When the removal of one surface atom as SO2(g) on monolayer MoS₂ with 8.6 × 10¹⁴ cm⁻² of its sulfur atoms replaced by oxygen (periodic surface cell, 1.40 nm² in area) is calculated with r2SCAN+rVV10 (remark: not checked against measurements; an upper bound), the removal energy of the most easily removed site found, with surface species providing any ligands is 9.02 eV.
We ran r2SCAN+rVV10 on the removal of one surface atom as HfBr4(g) on initially bare a-HfO₂ after replacement of 2.5 O/nm² with Br (2 Br per O replaced) (periodic surface cell, 1.20 nm² in area) (remark: not checked against measurements; a rebuilt layer, which a real surface needn't reach; an upper bound; one patch of a glass that a learned potential made) and found that its removal energy of the most easily removed site found, with surface species providing any ligands is 6.32 eV.
When the removal of one surface atom as SiH2(g) on H-covered Si(111) at 11.7 H atoms/nm², starting from the clean (2×2) reconstruction with adatoms and rest atoms (periodic surface cell, 1.53 nm² in area) is calculated with r2SCAN+rVV10 (remark: not checked against measurements; a rebuilt layer, which a real surface needn't reach; an upper bound), the removal energy of the most easily removed site found, with surface species providing any ligands is 3.02 eV.
We ran r2SCAN+rVV10 on the removal of one surface atom as SiH4(g) on initially bare CoSi2(111), ending in a Si-Co-Si trilayer, after adsorbing 3.6 H per nm² (periodic surface cell, 1.10 nm² in area) (remark: not checked against measurements; an upper bound) and found that its removal energy of the most easily removed site found, with surface species providing any ligands is 4.70 eV.
When the removal of one surface atom as Ag(g) on initially bare Ag(100), after adsorbing 3.0 Br per nm² (1.33 nm² cell) is calculated with RPBE//r2SCAN+rVV10 (remark: not checked against measurements; an upper bound), the removal energy of the most easily removed site found, with surface species providing any ligands is 2.14 eV.
When the removal of one surface atom as H2O(g) on α-cristobalite SiO₂(101) surface carrying 4.9 fluorine atoms per nm² that has then adsorbed 2.5 HF per nm² (periodic surface cell, 1.63 nm² in area) is calculated with r2SCAN+rVV10 (remark: not checked against measurements; a rebuilt layer, which a real surface needn't reach; an upper bound), the removal energy of the most easily removed site found, with surface species providing any ligands is 4.30 eV.
We ran RPBE//r2SCAN+rVV10 on the removal of one surface atom as ZnCl2(g) on initially bare wurtzite ZnO(10-10), after replacing 0.7 O per nm² by 2 Cl each (1.34 nm² cell) (remark: not checked against measurements; an upper bound) and found that its removal energy of the most easily removed site found, with surface species providing any ligands is 1.74 eV.
We ran r2SCAN+rVV10 on the removal of one surface atom as RuF3(g) on Ru(0001) precovered with 1/4 ML O in hcp hollow sites (2×2) after adsorption of 11.9 F atoms per nm² (periodic surface cell, 1.01 nm² in area) (remark: not checked against measurements; a rebuilt layer, which a real surface needn't reach; an upper bound) and found that its removal energy of the most easily removed site found, with surface species providing any ligands is 4.21 eV.